Computed values

HSE06 predicts that the (010) surface of RhNiCu2 (space group C2/m) (3.8 Å film) (remark: doubtful) has a work function of 4.28 eV.
r2SCAN+SOC gives the Ga2Au2MgSr(10-10) surface (space group P-3m1) (3.9 Å film) a work function of 3.88 eV.
rVV10 gives an atomically thin sheet of TiS2 (space group C2/m) (3 layers) a work function of 5.98 eV.
vdW-DF-cx predicts that the Zn5MnHf6(001) surface (space group Immm) (20.5 Å film) has a work function of 3.89 eV.
r2SCAN predicts that the (10-11) surface of Sc4Ir2Si (space group R-3m) (15.4 Å film) has a work function of 2.99 eV.
r2SCAN+rVV10 predicts that the NiTiSc(001) surface (space group Pnma) (7.3 Å film) has a work function of 2.99 eV.
HSE06 predicts that the AlAg4Au5(110) surface (space group P4/mmm) (8.3 Å film) has a work function of 4.48 eV.
r2SCAN+SOC predicts that the Ti2HfC2(11-20) surface (space group R-3m) (6.3 Å film) has a work function of 3.26 eV.
r2SCAN predicts that the (110) surface of ScTiIrNi (space group F-43m) (6.6 Å film) has a work function of 3.98 eV.
r2SCAN predicts that a slab model of the (110) surface of GaAgScLa (about 13 Å thick, with Al for the outermost Ga) has a work function of 3.15 eV.
HSE06 gives the (010) surface of Y3CoTe (space group P21/m) (3.9 Å film) a work function of 2.65 eV.
HSE06 predicts that the (001) surface of RhCo3Ni2Al6 (space group C2/m) (18.3 Å film) (remark: doubtful) has a work function of 4.78 eV.
r2SCAN+D3(BJ)-ATM predicts that the Cu2YLaSi2(11-20) surface (space group P-3m1) (4.1 Å film) (remark: doubtful: the cells may differ in a second way, such as a distortion that only some of them made, so their differences needn't come from the stated change) has a work function of 2.98 eV.
vdW-DF-cx gives a slab model of the (100) surface of Ag6Pt5 (about 9 Å thick ({211} on the underlying cubic axes)) a work function of 5.35 eV.
optB88-vdW gives the IrSrBN(100) surface (space group P4/nmm) (9.4 Å film) a work function of 3.40 eV.
r2SCAN+SOC predicts that the (100) surface of MgAuCu2 (space group I4/mmm) (5.8 Å film) (remark: doubtful: the k-mesh, or the interpolation on it, may be too coarse) has a work function of 4.23 eV.
vdW-DF-C09 gives the AlV3(110) surface (space group Fm-3m) (6.4 Å film) a work function of 4.30 eV.
r2SCAN+SOC predicts that the ZnCuHf(10-10) surface (space group P-62m) (17.5 Å film) has a work function of 3.97 eV.
r2SCAN+SOC predicts that the (100) surface of LaZn3Si (space group I4mm) (8.3 Å film) has a work function of 3.71 eV.
PBEsol gives the Cu8Co(100) surface (space group I4/mmm) (11.3 Å film) a work function of 4.63 eV.
PBEsol predicts that the (010) surface of Cs2PdAuO4 (space group Amm2) (5.2 Å film) has a work function of 3.01 eV.
r2SCAN+SOC gives the InAuSr(100) surface (space group Pnma) (7.7 Å film) a work function of 3.67 eV.
r2SCAN gives the InAg2Sr2(100) surface (space group C2/c) (10.3 Å film) a work function of 2.49 eV.
HSE06 gives a (100) film of CoGe2 (about 7 Å thick) a work function of 4.74 eV.
BEEF-vdW predicts that the Ni2W(10-10) surface (space group P6/mmm) (10.5 Å film) has a work function of 5.00 eV.
HSE06 predicts that the MnP-type WP(010) surface (8.1 Å film) has a work function of 4.60 eV.
r2SCAN+SOC predicts that the AlGaHf(100) surface (space group P4/nmm) (7.7 Å film) has a work function of 4.23 eV.
r2SCAN gives As at the S position (AsS) in a sheet of TaS2 (12.5% As) (remark: doubtful: the cells may differ in a second way, such as a distortion that only some of them made, so their differences needn't come from the stated change) a work function of 5.99 eV.
PBEsol predicts that the (10-10) surface of MnSe (space group P63mc) (7.2 Å film) (remark: not the ground state) has a work function of 4.73 eV.
HSE06 gives the (100) surface of HfTi2Ga2 (space group P4/mbm) (7.2 Å film) a work function of 4.04 eV.
vdW-DF3-opt2 gives an atomically thin sheet of VMoS4 a work function of 6.22 eV.
SOGGA predicts that the CuAu5(100) surface (space group Cmmm) (9.8 Å film) has a work function of 4.96 eV.